Relaxed structures from a DFT study of interstitial H in amorphous Sn-Zn oxide (Sn:Zn = 1:2)

They can include metastable forms and reference structures, such as a clean host or a free molecule. Learned potentials proposed many of the starting structures, and made any amorphous part.

A periodic cell (HO88Sn22Zn44, charge +1), relaxed in r2SCAN:
155
Lattice="12.4159 0 0 0 12.4159 0 0 0 12.4159" pbc="T T T"
Zn 4.649 5.832 0.023
O 2.075 6.148 0.114
Zn 8.893 8.6 0.226
Sn 4.973 8.874 0.173
O 2.953 8.96 0.232
Sn 2.377 4.132 0.277
O 0.803 10.652 0.486
O 9.145 4.117 0.623
Sn 5.164 12.054 0.632
O 2.772 2.209 0.714
O 10.466 11.681 0.837
O 3.117 11.803 0.78
O 0.256 7.905 1.064
O 8.78 1.434 1.326
Zn 11.523 10.098 1.332
Zn 8.555 11.92 1.314
Sn 11.248 4.066 1.388
Zn 11.207 0.932 1.528
O 4.51 7.292 1.518
O 3.995 4.482 1.583
Sn 2.245 7.565 1.571
O 0.827 3.893 1.698
Zn 7.734 5.03 1.656
O 5.439 10.272 1.673
Zn 4.987 2.852 1.82
O 9.975 8.839 1.812
Zn 11.225 7.286 2.149
Sn 1.88 10.921 2.135
O 5.145 0.993 2.166
Zn 1.627 2.105 2.293
O 10.377 5.585 2.347
O 0.477 0.593 2.456
O 6.851 3.442 2.618
O 10.796 2.599 2.77
O 2.589 9.15 2.797
Zn 8.712 2.483 2.962
O 8.352 11.208 3.088
O 7.114 6.147 3.219
O 2.046 6.328 3.194
Zn 5.178 6.755 3.228
O 0.067 10.499 3.15
Zn 3.019 4.651 3.299
Zn 6.46 10.503 3.345
Zn 9.275 9.459 3.538
Zn 3.988 0.655 3.69
O 2.839 2.76 3.763
O 2.456 11.849 3.796
O 11.633 7.256 4.054
O 4.793 4.995 4.216
Zn 10.203 5.602 4.337
Sn 6.781 4.432 4.405
O 7.484 9.113 4.351
Zn 12.237 9.088 4.434
Sn 0.5 12.224 4.393
Zn 11.656 2.819 4.485
O 8.836 4.046 4.531
O 5.518 11.85 4.458
Zn 3.137 8.755 4.554
Zn 9.219 12.02 4.573
O 8.507 1.366 4.673
Zn 7.576 7.279 4.789
O 11.932 4.689 4.912
Sn 0.798 6.292 4.916
Zn 6.619 0.948 4.981
O 11.014 12.312 5.046
O 4.637 7.539 5.079
O 0.699 1.697 5.17
O 1.391 8.207 5.274
O 10.419 9.478 5.259
O 3.679 0.989 5.663
O 6.717 2.873 5.7
O 2.295 5.108 5.654
O 9.189 6.663 5.696
Sn 2.518 2.653 5.788
O 0.621 10.959 6.015
Sn 4.306 5.574 6.133
O 6.532 5.62 6.102
O 3.577 9.86 6.14
Sn 8.797 2.755 6.19
Zn 7.839 9.756 6.228
O 10.813 2.761 6.386
Sn 4.599 11.709 6.364
O 4.069 3.64 6.717
Zn 10.583 7.913 6.651
Sn 11.021 10.962 6.671
O 8.904 11.312 6.662
O 12.077 6.47 6.803
Zn 1.629 9.49 6.807
O 6.073 10.383 6.83
O 6.102 0.636 6.911
Sn 5.127 8.589 6.943
Zn 11.281 4.594 6.991
O 7.105 8.047 6.991
Zn 12.266 1.623 7.213
Zn 5.484 2.451 7.264
O 8.87 4.394 7.506
Sn 8.068 6.324 7.489
O 1.66 2.199 7.557
O 4.352 6.814 7.7
O 11.561 9.378 7.785
O 11.36 0.051 7.941
Zn 7.558 12.201 7.855
O 1.806 8.028 8.04
O 8.522 1.822 8.062
O 3.798 11.854 8.193
O 9.586 7.367 8.272
Zn 2.817 0.983 8.58
Sn 0.52 6.571 8.618
O 12.04 4.755 8.844
O 4.687 9.089 8.848
O 6.059 3.253 8.871
Zn 10.072 1.06 9.018
Sn 7.942 3.644 9.229
O 7.44 5.691 9.367
Zn 4.958 10.941 9.443
O 11.818 1.916 9.514
O 2.244 5.983 9.536
Sn 3.34 7.751 9.487
Zn 0.147 9.472 9.493
O 6.857 11.584 9.57
O 3.468 2.349 9.7
Zn 2.786 4.133 9.711
Zn 0.239 0.233 9.891
Zn 9.938 8.133 9.959
O 12.01 7.568 10.133
O 2.044 9.292 10.158
O 9.702 3.722 10.372
O 11.979 11.004 10.439
Sn 11.862 3.607 10.531
O 2.082 12.382 10.491
Zn 5.166 2.885 10.573
Zn 6.971 0.67 10.842
O 9.284 0.661 10.779
Zn 6.995 6.909 10.895
O 1.344 3.608 11.032
O 9.331 9.737 11.015
Zn 7.48 10.354 10.973
O 7.368 2.683 11.053
O 4.709 7.367 11.054
Zn 10.344 11.397 11.302
Zn 3.037 1.385 11.433
O 4.032 4.332 11.353
O 8.997 7.1 11.4
O 4.587 10.612 11.397
O 5.094 1.065 11.594
Zn 9.603 5.391 11.569
Sn 2.35 10.651 11.561
Zn 0.285 6.817 11.831
Sn 9.154 2.315 12.003
H 6.743 4.617 11.952
O 11.552 5.15 11.961
O 6.906 8.678 11.984
O 11.211 2.465 12.382
O 6.674 5.475 12.405
O 7.129 11.779 12.411

A periodic cell (HO88Sn22Zn44, charge +1), relaxed in HSE06:
155
Lattice="12.4159 0 0 0 12.4159 0 0 0 12.4159" pbc="T T T"
Zn 4.613 5.838 0.002
O 7.124 11.782 0.007
O 2.107 6.129 0.12
Zn 8.901 8.599 0.217
Sn 4.965 8.87 0.172
Sn 2.371 4.114 0.293
O 2.957 8.97 0.262
O 0.818 10.643 0.491
O 9.137 4.135 0.624
Sn 5.163 12.042 0.62
O 2.738 2.194 0.71
O 10.453 11.707 0.822
O 3.127 11.772 0.792
O 0.293 7.87 1.063
O 8.789 1.464 1.318
Zn 11.512 10.153 1.341
Zn 8.552 11.953 1.328
Sn 11.247 4.081 1.382
Zn 11.184 0.964 1.517
O 4.51 7.287 1.51
O 3.973 4.456 1.594
Zn 7.693 5.016 1.648
Sn 2.257 7.542 1.57
O 0.815 3.895 1.686
O 5.447 10.267 1.658
Zn 4.989 2.843 1.844
O 9.992 8.85 1.803
Sn 1.903 10.853 2.128
O 5.137 0.972 2.15
Zn 11.25 7.307 2.162
Zn 1.609 2.097 2.297
O 10.416 5.597 2.343
O 0.421 0.621 2.474
O 6.843 3.443 2.641
O 10.788 2.643 2.77
O 2.608 9.116 2.803
Zn 8.721 2.498 2.973
O 0.084 10.486 3.136
O 8.367 11.218 3.096
O 7.112 6.139 3.228
O 2.042 6.328 3.193
Zn 5.183 6.741 3.219
Zn 3.013 4.649 3.319
Zn 6.479 10.499 3.333
Zn 9.284 9.465 3.532
Zn 4.005 0.571 3.671
O 2.805 2.767 3.78
O 2.426 11.845 3.752
O 11.65 7.264 4.068
O 4.8 4.994 4.221
Zn 10.216 5.608 4.335
O 7.499 9.109 4.342
Sn 6.783 4.439 4.418
Sn 0.48 12.211 4.36
Zn 11.672 2.837 4.479
O 8.828 4.058 4.543
Zn 12.243 9.102 4.461
O 5.544 11.836 4.468
Zn 3.15 8.727 4.564
Zn 9.202 12.028 4.609
O 8.514 1.383 4.689
Zn 7.565 7.278 4.801
O 11.953 4.704 4.932
Sn 0.81 6.309 4.921
Zn 6.625 0.957 4.994
O 11.015 12.286 5.04
O 4.661 7.539 5.076
O 0.693 1.67 5.159
O 1.403 8.211 5.28
O 10.42 9.482 5.266
O 3.69 0.942 5.631
O 6.729 2.882 5.701
O 2.308 5.169 5.66
O 9.181 6.657 5.7
Sn 2.535 2.583 5.775
O 0.608 10.948 5.985
Sn 4.296 5.571 6.124
O 6.521 5.608 6.111
O 3.599 9.861 6.135
Sn 8.803 2.774 6.193
Zn 7.835 9.746 6.221
O 10.812 2.775 6.383
Sn 4.623 11.697 6.368
O 4.055 3.624 6.673
Zn 10.58 7.913 6.663
Sn 11.021 10.963 6.67
O 8.903 11.304 6.662
O 12.096 6.484 6.817
Zn 1.654 9.504 6.795
O 6.075 10.367 6.84
O 6.101 0.637 6.909
Sn 5.127 8.577 6.938
Zn 11.341 4.589 6.986
O 7.091 8.028 6.976
Zn 12.27 1.584 7.156
Zn 5.498 2.474 7.254
O 1.669 2.147 7.523
O 8.839 4.393 7.509
Sn 8.063 6.318 7.483
O 4.33 6.819 7.674
O 11.541 9.397 7.795
O 11.348 0.058 7.925
Zn 7.554 12.197 7.856
O 8.529 1.841 8.054
O 1.788 8.066 8.067
O 3.814 11.853 8.181
O 9.554 7.379 8.267
Zn 2.83 0.974 8.591
Sn 0.526 6.587 8.62
O 4.68 9.078 8.833
O 6.067 3.237 8.877
O 12.062 4.766 8.851
Zn 10.085 1.093 9.014
Sn 7.939 3.648 9.226
O 7.434 5.686 9.356
Zn 4.964 10.93 9.437
O 11.825 1.921 9.542
O 2.248 6.009 9.522
Sn 3.328 7.769 9.484
Zn 0.15 9.481 9.502
O 6.858 11.585 9.575
O 3.447 2.352 9.709
Zn 2.773 4.148 9.744
Zn 0.242 0.243 9.931
Zn 9.931 8.135 9.953
O 12.017 7.566 10.129
O 2.054 9.292 10.187
O 9.7 3.73 10.363
O 11.962 11.014 10.436
Sn 11.859 3.617 10.528
O 2.089 12.363 10.506
Zn 5.155 2.875 10.565
O 9.278 0.691 10.779
Zn 6.987 0.671 10.853
Zn 7.002 6.903 10.898
O 1.328 3.638 11.047
O 9.316 9.739 11.014
Zn 7.466 10.352 10.985
O 7.378 2.698 11.051
O 4.673 7.385 11.051
Zn 10.321 11.406 11.289
Zn 3.042 1.377 11.436
O 4.021 4.312 11.369
O 8.993 7.101 11.395
O 4.586 10.602 11.399
O 5.096 1.053 11.595
Zn 9.608 5.395 11.569
Sn 2.362 10.647 11.574
Zn 0.305 6.803 11.83
H 6.723 4.622 11.938
Sn 9.153 2.34 11.998
O 11.55 5.149 11.953
O 6.887 8.669 11.982
O 11.194 2.492 12.38
O 6.649 5.472 12.395

A periodic cell (HO88Sn22Zn44, charge +1), relaxed in r2SCAN:
155
Lattice="12.4159 0 0 0 12.4159 0 0 0 12.4159" pbc="T T T"
O 6.692 5.625 0.001
Zn 4.79 5.763 0.03
O 1.969 6.155 0.136
Zn 8.887 8.58 0.226
Sn 4.994 8.812 0.181
Sn 2.363 4.16 0.289
O 2.968 8.975 0.276
O 0.799 10.718 0.407
O 9.13 4.038 0.709
Sn 5.213 12.022 0.682
O 2.81 2.234 0.752
O 10.508 11.613 0.83
O 3.159 11.79 0.847
O 0.225 7.987 1.081
Zn 11.555 10 1.308
Zn 8.583 11.857 1.313
O 8.861 1.368 1.353
Sn 11.248 4.022 1.419
Zn 7.484 4.928 1.531
Zn 11.162 0.898 1.573
O 3.978 4.493 1.602
O 4.452 7.288 1.555
Sn 2.242 7.558 1.581
O 0.829 3.863 1.71
O 5.476 10.225 1.68
Zn 4.897 2.806 1.812
O 9.953 8.804 1.824
Sn 1.832 10.932 2.126
O 5.152 0.962 2.213
Zn 11.223 7.267 2.167
Zn 1.618 2.091 2.3
O 10.445 5.556 2.372
O 0.476 0.567 2.45
O 6.81 3.389 2.64
O 10.802 2.566 2.811
O 2.512 9.152 2.813
Zn 8.695 2.487 2.956
O 0.039 10.487 3.137
O 8.346 11.173 3.082
O 2.011 6.313 3.204
Zn 5.157 6.711 3.228
Zn 2.995 4.636 3.317
O 7.067 6.109 3.251
Zn 6.453 10.479 3.369
Zn 9.266 9.429 3.544
Zn 3.968 0.616 3.712
O 2.814 2.74 3.784
O 2.428 11.824 3.809
O 11.629 7.25 4.076
O 4.762 4.961 4.246
Zn 10.173 5.576 4.333
Sn 6.762 4.412 4.413
O 7.476 9.101 4.369
Zn 12.262 9.071 4.426
Sn 0.484 12.211 4.4
Zn 11.633 2.799 4.536
O 8.82 4.022 4.542
Zn 3.133 8.725 4.538
O 5.509 11.826 4.488
Zn 9.179 12.021 4.556
O 8.476 1.359 4.678
Zn 7.55 7.26 4.767
Sn 0.776 6.267 4.934
Zn 6.585 0.951 4.994
O 11.894 4.672 4.963
O 10.988 12.293 5.017
O 4.62 7.522 5.09
O 0.68 1.667 5.208
O 1.397 8.178 5.301
O 10.425 9.443 5.259
O 3.643 0.959 5.682
O 6.697 2.861 5.723
O 2.269 5.075 5.67
O 9.162 6.649 5.68
Sn 2.496 2.636 5.81
O 0.578 10.933 6.02
O 6.502 5.581 6.139
O 3.562 9.853 6.132
Sn 8.78 2.74 6.2
Sn 4.291 5.545 6.155
Zn 7.796 9.734 6.241
O 10.798 2.715 6.428
Sn 4.581 11.698 6.389
Zn 10.567 7.904 6.638
Sn 10.964 10.942 6.629
O 8.858 11.299 6.621
O 4.04 3.613 6.755
O 12.058 6.474 6.819
Zn 1.658 9.494 6.783
O 6.069 0.636 6.939
Sn 5.098 8.566 6.948
O 6.043 10.37 6.871
Zn 11.206 4.59 7.011
O 7.073 8.028 6.992
Zn 12.259 1.568 7.258
Zn 5.487 2.461 7.309
O 8.899 4.388 7.51
Sn 8.057 6.314 7.477
O 1.645 2.169 7.594
O 4.275 6.814 7.698
Zn 7.546 12.198 7.846
O 11.236 0.026 7.928
O 11.464 9.435 7.867
O 8.484 1.825 8.074
O 1.714 8.098 8.118
O 9.579 7.366 8.246
O 3.773 11.832 8.225
Zn 2.873 1.009 8.587
Sn 0.49 6.55 8.63
O 4.644 9.076 8.846
O 6.049 3.324 8.886
O 11.989 4.755 8.861
Zn 10.039 1.113 9.027
H 11.556 11.507 9.231
Sn 7.939 3.671 9.256
O 7.471 5.704 9.354
Zn 0.272 9.433 9.413
Zn 4.977 10.907 9.438
O 2.22 5.965 9.507
Sn 3.311 7.744 9.518
O 11.796 1.926 9.572
O 6.867 11.56 9.566
O 3.527 2.348 9.732
Zn 2.776 4.114 9.728
Zn 9.97 8.126 9.928
O 12.023 7.596 10.144
O 11.895 11.223 10.13
O 2.057 9.354 10.199
Zn 0.41 0.562 10.316
O 9.677 3.726 10.421
Zn 5.234 2.977 10.635
Sn 11.817 3.658 10.567
O 2.144 12.411 10.615
Zn 6.954 0.638 10.833
O 9.325 0.646 10.79
O 7.38 2.586 11.01
O 1.315 3.581 11.045
Zn 7.099 6.818 10.967
O 9.375 9.739 11.001
Zn 7.495 10.324 10.959
O 4.606 7.371 11.084
Zn 10.299 11.407 11.328
O 3.987 4.344 11.367
O 9.107 7.113 11.397
O 4.62 10.607 11.415
Zn 3.17 1.422 11.484
Sn 2.465 10.653 11.618
O 5.138 1.069 11.675
Zn 9.501 5.366 11.729
Zn 0.205 6.84 11.873
O 6.921 8.678 11.942
Sn 9.139 2.29 12.022
O 11.511 5.152 12.008
O 11.216 2.44 12.388
O 7.161 11.755 12.411

A periodic cell (HO88Sn22Zn44, charge +1), relaxed in HSE06:
155
Lattice="12.4159 0 0 0 12.4159 0 0 0 12.4159" pbc="T T T"
O 6.663 5.631 0.013
Zn 4.762 5.772 0.022
O 7.154 11.76 0.006
O 1.992 6.141 0.143
Zn 8.884 8.577 0.221
Sn 4.981 8.813 0.183
Sn 2.357 4.148 0.307
O 2.965 8.994 0.31
O 0.813 10.712 0.42
O 9.129 4.054 0.695
Sn 5.209 12.015 0.67
O 2.787 2.227 0.754
O 10.497 11.634 0.812
O 3.165 11.767 0.856
O 0.255 7.962 1.082
O 8.87 1.396 1.341
Zn 11.542 10.044 1.318
Zn 8.58 11.889 1.325
Sn 11.242 4.036 1.41
Zn 7.475 4.926 1.527
O 4.446 7.29 1.55
Zn 11.14 0.928 1.563
O 3.955 4.476 1.617
Sn 2.247 7.54 1.581
O 0.811 3.866 1.696
O 5.477 10.227 1.667
Zn 4.892 2.8 1.83
O 9.965 8.814 1.815
Sn 1.86 10.863 2.119
O 5.147 0.945 2.198
Zn 11.242 7.285 2.179
Zn 1.6 2.088 2.304
O 10.465 5.567 2.365
O 0.421 0.598 2.468
O 6.808 3.397 2.658
O 10.789 2.61 2.81
O 2.53 9.118 2.825
Zn 8.698 2.502 2.963
O 0.059 10.475 3.123
O 8.36 11.182 3.089
O 2 6.316 3.202
Zn 5.165 6.7 3.217
Zn 2.988 4.641 3.342
O 7.067 6.108 3.266
Zn 6.471 10.474 3.356
Zn 9.27 9.432 3.539
Zn 3.988 0.532 3.692
O 2.777 2.753 3.801
O 2.4 11.823 3.764
O 11.642 7.255 4.088
O 4.77 4.963 4.251
Zn 10.183 5.581 4.331
Sn 6.764 4.42 4.422
O 7.489 9.098 4.362
Zn 12.266 9.083 4.448
Sn 0.464 12.199 4.363
Zn 11.649 2.817 4.527
O 5.534 11.811 4.497
O 8.814 4.034 4.555
Zn 3.143 8.697 4.554
Zn 9.164 12.027 4.59
O 8.483 1.374 4.692
Zn 7.531 7.26 4.793
Sn 0.785 6.282 4.938
Zn 6.591 0.959 5.007
O 11.912 4.687 4.978
O 10.988 12.266 5.011
O 4.644 7.524 5.091
O 0.674 1.641 5.196
O 1.403 8.181 5.308
O 10.426 9.446 5.264
O 3.658 0.916 5.648
O 6.711 2.87 5.721
O 2.285 5.137 5.673
O 9.154 6.641 5.689
Sn 2.514 2.568 5.796
O 0.571 10.925 5.986
Sn 4.282 5.544 6.146
O 6.494 5.569 6.147
O 3.582 9.853 6.133
Sn 8.786 2.757 6.2
Zn 7.793 9.726 6.237
O 10.797 2.726 6.422
Sn 4.605 11.686 6.394
Zn 10.564 7.9 6.646
Sn 10.969 10.939 6.624
O 8.863 11.288 6.627
O 4.027 3.6 6.71
O 12.074 6.483 6.833
Zn 1.672 9.505 6.773
O 6.071 0.635 6.936
Sn 5.098 8.553 6.946
O 6.045 10.353 6.881
Zn 11.254 4.584 7.01
O 7.06 8.008 6.977
Zn 12.263 1.533 7.201
Zn 5.499 2.483 7.294
O 8.878 4.385 7.513
Sn 8.054 6.306 7.476
O 1.657 2.119 7.557
O 4.261 6.816 7.678
Zn 7.546 12.198 7.849
O 11.24 0.023 7.918
O 11.467 9.448 7.862
O 8.497 1.838 8.063
O 1.702 8.126 8.14
O 9.546 7.385 8.242
O 3.791 11.835 8.213
Zn 2.881 1.002 8.601
Sn 0.498 6.562 8.632
O 4.637 9.065 8.834
O 6.061 3.304 8.89
O 12.013 4.764 8.869
Zn 10.059 1.14 9.02
Sn 7.94 3.668 9.25
H 11.55 11.502 9.228
O 7.472 5.691 9.347
Zn 0.274 9.429 9.42
Zn 4.981 10.897 9.432
O 2.225 5.991 9.497
Sn 3.3 7.762 9.517
O 11.81 1.932 9.59
O 6.867 11.563 9.572
O 3.509 2.355 9.74
Zn 2.766 4.131 9.762
Zn 9.959 8.123 9.929
O 12.026 7.59 10.138
O 11.878 11.224 10.126
O 2.062 9.352 10.224
Zn 0.397 0.546 10.333
O 9.682 3.728 10.404
Zn 5.223 2.974 10.624
Sn 11.821 3.662 10.565
O 2.139 12.4 10.63
Zn 6.963 0.641 10.845
O 9.328 0.672 10.786
O 7.396 2.595 11.004
Zn 7.101 6.802 10.979
O 9.357 9.74 11.004
Zn 7.478 10.321 10.972
O 1.306 3.603 11.062
O 4.565 7.395 11.088
Zn 10.269 11.415 11.314
O 3.978 4.329 11.387
O 9.095 7.11 11.395
O 4.612 10.601 11.417
Zn 3.168 1.42 11.489
Sn 2.47 10.654 11.627
O 5.136 1.061 11.676
Zn 9.521 5.367 11.706
Zn 0.225 6.83 11.873
O 6.897 8.674 11.949
Sn 9.144 2.31 12.012
O 11.514 5.15 11.996
O 11.204 2.464 12.384

A periodic cell (HO88Sn22Zn44, charge +1), relaxed in r2SCAN:
155
Lattice="12.4159 0 0 0 12.4159 0 0 0 12.4159" pbc="T T T"
O 6.682 5.679 0.009
O 1.976 6.194 0.111
Sn 4.99 8.867 0.141
Zn 8.907 8.614 0.209
Sn 2.39 4.221 0.307
O 2.959 9.054 0.288
O 0.805 10.763 0.408
O 9.157 4.062 0.673
Sn 5.22 12.055 0.67
O 2.901 2.313 0.785
O 10.505 11.626 0.818
O 3.161 11.842 0.833
O 0.234 8.019 1.068
O 8.889 1.383 1.337
Zn 11.563 10.032 1.31
Zn 8.582 11.869 1.312
Sn 11.271 4.045 1.414
O 4.417 7.314 1.428
Zn 7.527 4.882 1.477
Zn 11.158 0.916 1.562
Sn 2.249 7.592 1.563
O 0.857 3.884 1.708
O 4.032 4.578 1.668
O 5.477 10.252 1.657
Zn 4.878 2.817 1.813
O 9.955 8.824 1.817
Sn 1.878 10.914 2.114
O 5.168 0.973 2.213
Zn 11.231 7.296 2.158
Zn 1.636 2.097 2.281
O 0.463 0.612 2.441
O 10.462 5.58 2.358
O 6.819 3.369 2.623
Zn 5.158 6.153 2.688
O 10.811 2.598 2.802
O 2.554 9.15 2.83
Zn 8.713 2.485 2.952
O 0.07 10.504 3.115
O 8.337 11.159 3.071
O 7.062 6.048 3.179
O 1.986 6.33 3.168
Zn 2.919 4.638 3.383
Zn 6.44 10.472 3.364
Zn 9.238 9.394 3.548
Zn 3.983 0.623 3.707
O 2.816 2.739 3.777
O 2.431 11.857 3.781
O 11.62 7.291 4.07
O 4.773 4.928 4.245
Zn 10.139 5.622 4.319
Sn 6.781 4.393 4.406
O 7.448 9.089 4.374
Zn 12.285 9.106 4.423
Sn 0.485 12.233 4.37
Zn 11.649 2.825 4.526
O 8.835 4.023 4.531
Zn 3.203 8.665 4.536
O 5.517 11.834 4.487
Zn 9.178 12.014 4.534
O 8.483 1.361 4.67
Zn 7.324 7.239 4.749
O 11.874 4.704 4.941
Sn 0.761 6.293 4.916
Zn 6.596 0.954 4.998
O 10.987 12.308 4.991
O 0.689 1.682 5.208
O 4.642 7.533 5.231
O 10.43 9.467 5.237
O 1.422 8.186 5.279
O 2.282 5.097 5.607
O 9.088 6.714 5.615
O 3.656 0.98 5.674
O 6.718 2.872 5.735
Sn 2.514 2.653 5.808
O 0.572 10.936 5.985
Sn 4.306 5.609 6.14
O 6.527 5.629 6.095
O 3.569 9.89 6.113
Sn 8.801 2.743 6.191
Zn 7.795 9.719 6.236
O 10.814 2.729 6.417
Sn 4.581 11.712 6.385
Zn 10.548 7.921 6.58
Sn 10.963 10.962 6.61
O 8.854 11.301 6.6
O 4.05 3.66 6.74
Zn 1.687 9.52 6.743
O 12.049 6.491 6.797
O 6.066 0.66 6.939
O 6.054 10.398 6.888
Zn 11.19 4.612 7.002
Sn 5.1 8.586 6.989
O 7.075 8.065 7.09
Zn 12.276 1.585 7.239
Zn 5.488 2.492 7.304
Sn 8.079 6.342 7.448
O 8.924 4.415 7.479
O 1.656 2.208 7.591
O 4.293 6.801 7.774
Zn 7.523 12.161 7.817
O 11.245 0.049 7.906
O 11.435 9.464 7.865
O 8.498 1.859 8.069
O 1.691 8.125 8.094
O 9.631 7.347 8.218
O 3.767 11.872 8.218
Zn 2.877 1.047 8.588
Sn 0.461 6.578 8.615
O 4.586 9.141 8.839
O 6.068 3.359 8.875
O 11.997 4.769 8.85
Zn 10.05 1.132 9.006
Sn 7.965 3.691 9.235
H 11.562 11.54 9.219
O 7.512 5.723 9.342
Zn 0.269 9.466 9.38
Zn 4.972 10.956 9.43
O 2.181 5.99 9.514
Sn 3.277 7.77 9.475
O 11.808 1.949 9.557
O 6.867 11.587 9.562
O 3.536 2.389 9.726
Zn 2.762 4.143 9.72
Zn 9.98 8.166 9.885
O 12.017 7.628 10.131
O 11.9 11.256 10.118
O 2.034 9.388 10.191
Zn 0.41 0.589 10.313
O 9.704 3.746 10.404
O 2.152 0.053 10.618
Zn 5.252 2.985 10.612
Sn 11.848 3.674 10.56
Zn 6.972 0.666 10.823
O 9.342 0.665 10.773
Zn 7.499 10.346 10.942
O 7.404 2.613 10.997
Zn 7.184 6.833 10.96
O 4.569 7.454 11.03
O 9.377 9.762 10.975
O 1.342 3.578 11.073
Zn 10.306 11.424 11.317
O 3.99 4.355 11.367
O 9.154 7.141 11.387
O 4.616 10.653 11.399
Zn 3.177 1.475 11.494
Sn 2.454 10.699 11.598
O 5.15 1.107 11.665
Zn 9.556 5.388 11.688
Zn 0.208 6.881 11.854
O 6.923 8.693 11.909
Sn 9.165 2.306 12.001
O 11.546 5.171 11.999
Zn 4.795 5.86 12.219
O 11.239 2.463 12.378
O 7.167 11.781 12.398

A periodic cell (HO88Sn22Zn44, charge +1), relaxed in HSE06:
155
Lattice="12.4159 0 0 0 12.4159 0 0 0 12.4159" pbc="T T T"
O 6.641 5.678 0.017
O 2.002 6.175 0.117
Zn 8.909 8.608 0.207
Sn 4.973 8.868 0.151
Sn 2.384 4.207 0.328
O 2.95 9.077 0.331
O 0.818 10.761 0.422
O 9.155 4.08 0.659
Sn 5.216 12.048 0.656
O 2.888 2.306 0.795
O 10.492 11.652 0.798
O 3.168 11.82 0.839
O 0.269 7.992 1.068
O 8.895 1.414 1.324
Zn 11.552 10.084 1.32
Zn 8.578 11.904 1.324
Sn 11.265 4.06 1.405
O 4.408 7.309 1.416
Zn 7.518 4.872 1.466
Zn 11.13 0.952 1.551
Sn 2.256 7.565 1.567
O 5.474 10.255 1.646
O 0.84 3.884 1.693
O 4.006 4.56 1.694
Zn 4.862 2.802 1.829
O 9.975 8.836 1.806
Sn 1.917 10.831 2.102
O 5.166 0.951 2.197
Zn 11.258 7.316 2.171
Zn 1.62 2.097 2.292
O 10.485 5.595 2.348
O 0.398 0.658 2.464
O 6.81 3.373 2.64
Zn 5.16 6.109 2.644
O 10.793 2.649 2.802
O 2.58 9.106 2.847
Zn 8.713 2.503 2.961
O 0.098 10.492 3.097
O 8.352 11.171 3.078
O 7.051 6.037 3.176
O 1.967 6.327 3.168
Zn 6.458 10.471 3.348
Zn 2.914 4.649 3.427
Zn 9.248 9.402 3.537
Zn 4.008 0.532 3.685
O 2.405 11.856 3.723
O 2.779 2.755 3.801
O 11.635 7.3 4.085
O 4.78 4.937 4.256
Zn 10.15 5.627 4.314
Sn 0.47 12.224 4.33
Sn 6.776 4.4 4.412
O 7.458 9.076 4.35
Zn 12.294 9.12 4.441
Zn 11.666 2.845 4.519
O 8.822 4.041 4.541
O 5.546 11.821 4.502
Zn 3.216 8.637 4.561
Zn 9.164 12.026 4.566
O 8.491 1.38 4.689
Zn 7.309 7.23 4.742
Sn 0.769 6.31 4.927
Zn 6.605 0.965 5.023
O 11.891 4.723 4.957
O 10.99 12.28 4.982
O 0.685 1.655 5.196
O 10.433 9.471 5.237
O 4.667 7.536 5.253
O 1.428 8.193 5.288
O 3.668 0.931 5.636
O 2.303 5.173 5.619
O 9.079 6.721 5.612
O 6.73 2.885 5.738
Sn 2.534 2.578 5.801
O 0.572 10.935 5.95
Sn 4.301 5.609 6.141
O 6.525 5.622 6.101
O 3.596 9.891 6.123
Sn 8.807 2.772 6.194
Zn 7.809 9.682 6.206
O 10.815 2.74 6.406
Sn 4.601 11.703 6.391
Zn 10.555 7.921 6.58
Sn 10.972 10.961 6.601
O 8.857 11.273 6.598
O 4.037 3.642 6.7
Zn 1.7 9.532 6.736
O 12.064 6.5 6.815
O 6.069 0.659 6.945
O 6.074 10.395 6.9
Zn 11.211 4.612 7.01
Sn 5.109 8.578 6.996
O 7.066 8.054 7.086
Zn 12.273 1.554 7.187
Zn 5.507 2.517 7.304
Sn 8.082 6.345 7.439
O 8.934 4.442 7.471
O 1.664 2.15 7.56
O 4.285 6.803 7.768
O 11.457 9.479 7.848
Zn 7.457 12.029 7.797
O 11.236 0.046 7.896
O 8.517 1.928 8.07
O 1.683 8.147 8.113
O 9.603 7.383 8.207
O 3.785 11.876 8.21
Zn 2.88 1.038 8.612
Sn 0.47 6.586 8.619
O 4.582 9.135 8.828
O 6.08 3.372 8.879
O 12.018 4.777 8.863
Zn 10.051 1.158 8.993
Sn 7.976 3.697 9.22
H 11.55 11.537 9.211
O 7.528 5.72 9.331
Zn 0.269 9.464 9.39
Zn 4.957 10.947 9.441
O 2.185 6.012 9.509
Sn 3.267 7.785 9.465
O 11.813 1.952 9.573
O 6.856 11.569 9.58
O 3.528 2.395 9.735
Zn 2.755 4.157 9.756
Zn 9.969 8.159 9.889
O 12.021 7.623 10.126
O 11.878 11.258 10.109
O 2.041 9.39 10.211
Zn 0.392 0.573 10.331
O 9.711 3.753 10.393
O 2.144 0.047 10.633
Zn 5.253 2.985 10.602
Sn 11.853 3.673 10.559
Zn 6.991 0.664 10.828
O 9.335 0.69 10.768
O 7.417 2.622 10.986
Zn 7.186 6.813 10.975
O 4.523 7.484 11.032
O 9.358 9.76 10.98
Zn 7.476 10.332 10.967
O 1.334 3.59 11.091
Zn 10.27 11.433 11.3
O 3.981 4.337 11.393
O 9.141 7.137 11.387
O 4.605 10.642 11.407
Zn 3.18 1.476 11.5
Sn 2.454 10.701 11.606
O 5.151 1.094 11.66
Zn 9.581 5.389 11.666
Zn 0.232 6.871 11.853
O 6.896 8.682 11.926
Sn 9.166 2.329 11.989
O 11.554 5.168 11.988
Zn 4.76 5.879 12.186
O 11.223 2.487 12.375
O 7.161 11.783 12.41
